Calculated properties

crystal; system; method; remark; log10 k (k in cm³ molecule⁻¹ s⁻¹, 100 °C, triplet path, high-pressure limit); log10 k (k in cm³ molecule⁻¹ s⁻¹, 200 °C, triplet path, high-pressure limit); log10 k (k in cm³ molecule⁻¹ s⁻¹, 300 °C, triplet path, high-pressure limit); log10 k (k in cm³ molecule⁻¹ s⁻¹, 400 °C, triplet path, high-pressure limit)
gas-phase oxygen transfer Rh(hfac)(CO)2 + N2O → RhO(hfac)(CO)2 + N2; hfac: hexafluoroacetylacetonate; transition-state theory with Eckart tunneling on r2SCAN-D4//ωB97X-D3(BJ); "the same calculation in ωB97M-V missed its lab check on rates; needs a change of spin, so may be far slower; a path in another spin may be far faster; a far lower saddle may exist"; -41.5; -35.4; -31.4; -28.6